Computed values

Compound, Symmetry, System, Functional, Remark, Result
ionizing collision of an electron with a free SiHFCl molecule producing SiFCl + H⁺ + 2e, -, -, ωB97M-V//ωB97X-D3(BJ), not checked against measurements, thermochemical threshold at 0 K 15.16 eV
OH-terminated amorphous Al2O3 (7.2 OH nm⁻²), -, "MoO2Cl2 adsorbed on a full inhibitor layer of trichloro(propyl)silane (bound by Si(nPr)Cl3 + H* → SiC3H7Cl2* + HCl; 2.7 per nm²), less one molecule per cell,, surface cell area 1.11 nm², p = 10 Pa", transition-state theory on r2SCAN+rVV10, not checked against measurements; one patch of a glass that a learned potential made; the slab has a lower form; with estimated vibrations, "log10 of the equilibrium fractional coverage by the intact molecule at 400 °C, ignoring reactions -5.7"
diamond-cubic Ge, Fd-3m, copper interstitial, HSE06, -, dNN(Cu–Ge) at q = +1 2.45 Å
isolated slab with 6 metal-atom layers built from bulk P21/c HfO2 in the (100) orientation, -, "lateral cell dimensions optimized, as-cut areas used, no adsorbates", HSE06 on r2SCAN+rVV10 geometries, not checked against measurements; the k-mesh can miss a band edge, average ionization potential of the two surfaces 8.29 eV; Eea averaged over the two sides 3.04 eV; calculated band-gap energy (counting any surface states) 5.25 eV
dissociative electron capture by gaseous Se(SiH3)2 to form the Se(SiH3)⁻ anion and neutral SiH3, -, -, B2GP-PLYP-D3(BJ)//ωB97X-D3(BJ), not checked against measurements, thermochemical threshold at 0 K 0.67 eV
"bare Mo(110) versus methylated amorphous SiO2 (a model of SiOCH), with 2.8 Si-CH3 and 1.4 OH per nm²", -, "initial uptake of MoO2Cl2 after the inhibitor butylphosphonic acid (100 Pa; a full layer wherever it stays), precursor at 10 Pa", transition-state theory on optB88-vdW//r2SCAN+rVV10 (no better than guessing on published processes), "r2SCAN+rVV10 missed its lab check on sticking probabilities; first steps on ideal surfaces, not a film's selectivity; one patch of a glass that a learned potential made; the slab may have a lower form; this approach missed its lab check on selectivity; uptake on SiOCH is rough", log10 of the uptake rate ratio of Mo(110) to SiOCH at 250 °C -26.4
H-terminated Si(110) (one H per surface Si atom), -, "etch step (*Si)(*SiH)SiF2 + HF(g) → (*Si)SiF3 + *SiH2 (HF breaking the Si-Si chain bond; once the site has reacted with 1 HF), 1.25 nm² slab model", HSE06-D3(BJ)//r2SCAN+rVV10 with a ωB97M-V cluster correction, r2SCAN+rVV10 missed its lab check on barriers, "Ea (from the adsorbed state) 1.47 eV; transition-state energy relative to the separated reactants 1.23 eV; Ea,rev 1.93 eV"
a-SiCN:H with 39 at.% H (modeled as Si36N22C28H54), -, "reaction Si-H + H2 → Si-H + H2 of one molecule with one Si-H bond, minimum over the sampled bonds of this type", rev-vdW-DF2 on r2SCAN+rVV10 geometries, "barely checked against measurements; the glass is a bond-switching model; probably about 0.2 eV too low, to judge by coupled cluster on molecules", transition-state energy relative to the gas-phase molecule and pristine glass 1.71 eV